First-principles data

1. exchange reaction TiF4(g) + In(CH3)3(g) → Ti(CH3)F3(g) + In(CH3)2F(g): ωB97X-D3(BJ) Ti-C distance (new bond in the first product) 2.03 Å, Ti-C Mayer bond order (new bond in the first product) 1.15, Hirshfeld charge on the Ti in the first product 0.74 e, In-F distance (new bond in the second product) 1.98 Å, In-F Mayer bond order (new bond in the second product) 0.78, Hirshfeld charge on the In in the second product 0.68 e